{"formula": "Pca2₁ ZrO2 with 3.12% Ca on cation sites, compensated by vacancies on 1.56% of O sites", "case": "coherently strained (001) film, +1% biaxial, disorder represented by one Zr31CaO63 quasirandom cell, single ferroelectric domain, 1-axis long, 3-axis parallel to the fluorite-referenced polarization", "xc": "r2SCAN+rVV10", "remark": "not checked against measurements", "elastic constant C11 [GPa]": 316, "elastic constant C22 [GPa]": 363, "elastic constant C33 [GPa]": 354, "elastic constant C23 [GPa]": 115, "elastic constant C13 [GPa]": 96, "elastic constant C12 [GPa]": 114}